Crystal & Symmetry & System & Method & Remark & Result \\
\hline
a-Si$_3$N$_4$ with 4.3 NH$_2$/nm² and 4.3 NH/nm² & - & reaction [C2H3O2]* + HfCp(OMe)3 → OMe* + [C2H3O2]Hf(C5H5)(OMe)2 (HfCp(OMe)3 = (cyclopentadienyl)trimethoxohafnium) at a full inhibitor layer of acetic acid (bound by AcOH + NH2* → C2H3O2* + NH3; 4.3 per nm²), less one molecule per cell,, 1.16 nm² surface unit cell & r2SCAN+rVV10 & one patch of a glass that a learned potential made; the slab has a lower form & Bader atomic charge of the Si atom taking part in the reaction, at the transition state 3.16 e; Bader atomic charge of the Hf atom taking part in the reaction, at the transition state 2.56 e \\
polar orthorhombic (Pca21) Hf$_{0.5}$Zr$_{0.5}$O$_2$ with Ca on 3.12% of the cation sites and compensating vacancies on 1.56% of the O sites & - & Zr$_{16}$Hf$_{15}$CaO$_{63}$ SQS supercell, one configuration, matched to the polar phase's (111) plane at -1% biaxial strain, own lowest-energy orientation & r2SCAN meta-GGA & not checked against measurements & min(a$_{pc}$, b$_{pc}$, c$_{pc}$) 5.042 Å; intermediate axis length of the pseudocubic unit cell 5.083 Å; longest pseudocubic axis 5.244 Å \\
pristine (010) facet of Pnma NiSi (smallest lattice constant b) & - & C atom (bonded to 3 H and C) of intact adsorbed Pt(MeCp)Me3, surface coverage 0.89 nm⁻² & r2SCAN ΔSCF on r2SCAN+rVV10 geometries & its lab check passed, but had no case like this; the thin slab distorts; the surface is metastable, as it has a lower form; partly dissociated, with a bond stretched by over 18%; at best metastable, as a reacted form is lower; a charge-transfer final state, so the main line may lie higher & C 1s BE (vs. E$_F$, one-point calibration to experiment) 285.25 eV \\
zinc-blende GeSi & F-43m & Ta on Ge's site, ordered model, charge -1, 2 unpaired electrons, no free-carrier scattering & r2SCAN + T-matrix and Boltzmann transport & this method missed its lab check on dopants that give free carriers; leaves out scattering by the defect's spin or reorientation; the real, disordered material conducts heat much less well & defect concentration at which κ$_{latt}$(300 K) is 10% below its defect-free value 1.3e+18 per cm³; defect concentration at which κ$_{latt}$(300 K) is 50% below its defect-free value 2.6e+19 per cm³ \\
MoP & P$\bar{6}$m2 & substrate-free layer, 1.12 nm thick, parallel to the (10$\bar{1}$0) plane, 8-atomic-layer slab, asymmetrically terminated, topmost layer P & r2SCAN meta-GGA & this method missed its lab check on elements' work functions & (Φ$_{top}$ + Φ$_{bottom}$)/2 4.77 eV \\
amorphous phase of Al$_2$SiO$_5$ & - & reaction Si-O + HF → Si-F + H-O of one molecule with one Si-O bond, attack at the Si of one SiO4 unit, 1.63 Å bond taken as typical, leaving O shared by 2 Si with a bridging angle of 170° & transition-state theory on r2SCAN+rVV10 & not checked against measurements; a learned potential made the glass; other bonds change too; the search is unsure in glasses with a metal; the highest of 2 saddles; includes the molecule's move from another atom, where it may react more easily; rough, as the saddle's unstable mode wasn't resolved; no tunnelling or back reaction & base-10 logarithm of the unimolecular rate constant in s⁻¹ for reaction of the pre-reactive complex at 400 °C 2.7; base-10 logarithm of the unimolecular rate constant in s⁻¹ for reaction of the pre-reactive complex at 900 °C 7.1 \\
amorphous In-Ga oxide (In:Ga = 3:1) & - & In atom (with a share of the trapped electrons; neighbours O at 2.13, 2.21, 2.27 and 2.27 Å; nearest metal In at 2.72 Å; 5.64 Å from the defect) at interstitial H (charge -1; as a hydroxyl; nearest metals In at 2.6 Å, In at 2.6 Å, In at 2.6 Å, In at 2.8 Å and In at 3.1 Å) & r2SCAN meta-GGA & not checked against measurements; a learned potential made the glass; it may ionize in a larger cell; metals trap two of the electrons, and in HSE06 such forms are almost never as stable as charge +1; includes a lasting rearrangement of the glass; without the cell's charged background, about 0.2 eV higher per unit of positive charge; with the core hole its sign may differ & initial-state In 1s core-level binding energy shift relative to the In average in the defect-free film 0.03 eV; initial-state indium 1s core-electron binding energy minus that of the same atom without the defect 0.06 eV \\
Cu(acac)2 adsorbed on Al-terminated θ-CuAl2(001) precovered with 2.7 CH3CH(CH2)CH3 per nm² & - & 1.83 nm² cell, acac: acetylacetonate & rev-vdW-DF2 & this method missed its lab check on clean surfaces; the surface itself rearranges; it may split as it lands; the search may have missed a lower arrangement of the layer & ΔE$_{ads}$ (negative for stable adsorption) -3.98 eV \\
5-atom nickel nucleus on the clean α-Al$_2$O$_3$(0001) surface & - & most stable structure located, not reacted with the substrate & rev-vdW-DF2 & the same calculation in r2SCAN+rVV10 missed its lab check; the program warned about an electronic state; the flat form isn't level & per-atom atomization energy of the supported cluster, to free atoms and the bare surface 3.27 eV \\
bare Mo(110) & - & C atom (bonded to 3 H and N; one of 8 alike) of intact adsorbed Hf(NMe2)4, coverage 0.89 per nm² & RPBE ΔSCF on r2SCAN+rVV10 geometries & its lab check passed, but had no case like this; the hole is probably overscreened in this small cell; a charge-transfer final state, so the main line may lie higher & C 1s BE (vs. E$_F$, one-point calibration to experiment) 286.46 eV \\
substitutional vanadium (V_Mo) in free-standing ML 2H-MoS$_2$ at 4% tensile biaxial strain & - & - & dielectric-dependent range-separated hybrid r2SCAN & such values missed their lab check & E(0/−1) - E$_{VBM}$ 0.85 eV; E$_{CBM}$ - E(0/−1) 0.91 eV; Fermi-level position of the 0/-1 charge-state transition, with the vacuum level as zero -5.52 eV \\
decomposition of adsorbed CH$_2$CHC to adsorbed CHCHC and adsorbed H on the nitrogen-terminated (10$\bar{1}$1) face of ε-TaN & - & - & harmonic transition-state theory on r2SCAN+rVV10//rev-vdW-DF2 & the same calculation in rev-vdW-DF2 missed its lab check on barriers & lg(k$_{fwd}$/s⁻¹) at 200 °C 0.4; lg(k$_{fwd}$/s⁻¹) at 300 °C 2.7; lg(k$_{fwd}$/s⁻¹) at 400 °C 4.3; log10 k$_b$ (s⁻¹ per site, unit coverages) at 300 °C 0.3 \\